## CdZn3S3Se in P3m1
Stillinger-Weber (force field) results
elastic constant C44: 33.29 GPa
Poisson's ratio (Hill average): 0.302
longitudinal speed of sound in a polycrystal: 5.255 km/s
transverse speed of sound in a polycrystal: 2.796 km/s
elastic Debye temperature: 333.0 K

## Au in Fm-3m
GGA-PBE results
elastic constant C44: 38.58 GPa
experiment: C44 42.3 GPa (single crystal, 298 K)